First-principles data

| Crystal | Symmetry | System | Method | Mean NN distance [Å] | Distance between the top and bottom atomic planes of the slab [Å] | min. internuclear distance [Å] |
|---|---|---|---|---|---|---|
| ZrTiGe2 | Amm2 | (010) surface, 7.7 Å film | PBE | 2.698 | 6.134 | 2.645 |
| CaPbF₄ | #11 | (010)-oriented surface, 5.6 Å thick | PBEsol | 2.275 | 4.751 | 2.134 |